{"formula": "tetragonal NbNi2Ir", "sg": "No. 123", "xc": "DFT (r2SCAN)", "electrons per atom (filled shells, Nb 4d)": 4.2, "band centre from the Fermi level (filled shells, Nb 4d) [eV]": -4.07, "electrons per atom (filled shells, Ni 3d)": 8.8, "band centre from the Fermi level (filled shells, Ni 3d) [eV]": -2.52, "electrons per atom (filled shells, Ir 5d)": 8.0, "band centre from the Fermi level (filled shells, Ir 5d) [eV]": -4.01}
{"formula": "RbCd(SO4)2", "sg": "P-3", "xc": "DFT (r2SCAN)", "electrons per atom (filled shells, Rb 4p)": 6.0, "band centre from the Fermi level (filled shells, Rb 4p) [eV]": -7.94, "electrons per atom (filled shells, Cd 4d)": 9.9, "band centre from the Fermi level (filled shells, Cd 4d) [eV]": -5.96, "electrons per atom (filled shells, S 3p)": 1.2, "band centre from the Fermi level (filled shells, S 3p) [eV]": -5.82}
{"formula": "RbAgCeCl6", "sg": "P-31c", "xc": "r²SCAN+rVV10", "electrons per atom (filled shells, Rb 4p)": 6.0, "band centre from the valence band top (filled shells, Rb 4p) [eV]": -9.29, "electrons per atom (filled shells, Ag 4d)": 9.9, "band centre from the valence band top (filled shells, Ag 4d) [eV]": -1.61, "electrons per atom (filled shells, Ce 5d)": 1.9, "electrons per atom (filled shells, Ce 4f)": 1.0}
{"formula": "orthorhombic CaBi2TeO8", "sg": "No. 65", "xc": "DFT (r2SCAN)", "electrons per atom (filled shells, Te 5p)": 1.3, "band centre from the Fermi level (filled shells, Te 5p) [eV]": -6.27, "electrons per atom (filled shells, O 2p)": 5.0, "band centre from the Fermi level (filled shells, O 2p) [eV]": -3.25}
{"formula": "monoclinic PbSiTe3", "sg": "No. 12", "xc": "r²SCAN+rVV10", "electrons per atom (filled shells, Te 5p)": 4.3, "band centre from the valence band top (filled shells, Te 5p) [eV]": -2.18}
{"formula": "monoclinic Sn13O10F6", "sg": "No. 15", "xc": "DFT (r2SCAN)", "electrons per atom (filled shells, F 2p)": 5.6, "band centre from the valence band top (filled shells, F 2p) [eV]": -4.23}
{"formula": "monoclinic NaIn2PaBr8", "sg": "No. 10", "xc": "r²SCAN+rVV10", "electrons per atom (filled shells, Br 4p)": 5.3, "band centre from the valence band top (filled shells, Br 4p) [eV]": -3.07}
{"formula": "orthorhombic Zr3Pd4Ge2Si2", "sg": "No. 71", "xc": "DFT (r2SCAN)", "electrons per atom (filled shells, Zr 4d)": 3.0, "band centre from the Fermi level (filled shells, Zr 4d) [eV]": -2.66, "electrons per atom (filled shells, Pd 4d)": 9.2, "band centre from the Fermi level (filled shells, Pd 4d) [eV]": -4.30, "electrons per atom (filled shells, Ge 4s)": 1.3, "band centre from the Fermi level (filled shells, Ge 4s) [eV]": -9.54}
{"formula": "ZnCo(HPO3)2·5H2O", "sg": "P-1", "xc": "r²SCAN+U", "electrons per atom (filled shells, Zn 3d)": 9.9, "band centre from the valence band top (filled shells, Zn 3d) [eV]": -4.93, "electrons per atom (filled shells, Co 3d)": 7.2, "band centre from the valence band top (filled shells, Co 3d) [eV]": -2.01, "electrons per atom (filled shells, H 1s)": 0.5, "band centre from the valence band top (filled shells, H 1s) [eV]": -6.71}
{"formula": "orthorhombic ScPtGaSi", "sg": "No. 38", "xc": "DFT (r2SCAN)", "electrons per atom (filled shells, Ga 4p)": 2.4, "band centre from the Fermi level (filled shells, Ga 4p) [eV]": -4.27, "electrons per atom (filled shells, Si 3p)": 2.9, "band centre from the Fermi level (filled shells, Si 3p) [eV]": -4.74}
{"formula": "monoclinic La2Fe3B5", "sg": "No. 5", "xc": "DFT (r2SCAN)", "electrons per atom (filled shells, La 5d)": 2.2, "band centre from the Fermi level (filled shells, La 5d) [eV]": -2.90, "electrons per atom (filled shells, La 4f)": 0.2, "band centre from the Fermi level (filled shells, La 4f) [eV]": -2.15, "electrons per atom (filled shells, Fe 3d)": 6.8, "band centre from the Fermi level (filled shells, Fe 3d) [eV]": -2.45}
{"formula": "monoclinic Nb2MoSe2S4", "sg": "No. 8", "xc": "r²SCAN+rVV10", "electrons per atom (filled shells, Nb 4d)": 4.0, "electrons per atom (filled shells, Mo 4d)": 5.2, "band centre from the Fermi level (filled shells, Mo 4d) [eV]": -2.66, "electrons per atom (filled shells, Se 4p)": 4.2, "band centre from the Fermi level (filled shells, Se 4p) [eV]": -3.17, "electrons per atom (filled shells, S 3p)": 4.4}
{"formula": "RuSi", "sg": "C2/m", "xc": "DFT (r2SCAN)", "electrons per atom (filled shells, Ru 4d)": 7.5, "band centre from the Fermi level (filled shells, Ru 4d) [eV]": -3.07, "electrons per atom (filled shells, Si 3p)": 2.6, "band centre from the Fermi level (filled shells, Si 3p) [eV]": -4.84}
{"formula": "Y2RuSnC", "sg": "P4/mmm", "xc": "DFT (r2SCAN)", "electrons per atom (filled shells, Sn 5p)": 2.9, "band centre from the Fermi level (filled shells, Sn 5p) [eV]": -2.69, "electrons per atom (filled shells, C 2p)": 3.2, "band centre from the Fermi level (filled shells, C 2p) [eV]": -3.69}
{"formula": "orthorhombic Lu6Ni2Sn", "sg": "No. 71", "xc": "DFT (r2SCAN)", "electrons per atom (filled shells, Lu 5d)": 2.1, "band centre from the Fermi level (filled shells, Lu 5d) [eV]": -1.88, "electrons per atom (filled shells, Lu 4f)": 14, "band centre from the Fermi level (filled shells, Lu 4f) [eV]": -5.07, "electrons per atom (filled shells, Ni 3d)": 8.8, "band centre from the Fermi level (filled shells, Ni 3d) [eV]": -2.21}
{"formula": "rhombohedral Mg3As2", "sg": "No. 167", "xc": "DFT (r2SCAN)", "electrons per atom (filled shells, As 4s)": 1.8, "band centre from the valence band top (filled shells, As 4s) [eV]": -10.27, "electrons per atom (filled shells, As 4p)": 5.0, "band centre from the valence band top (filled shells, As 4p) [eV]": -2.09}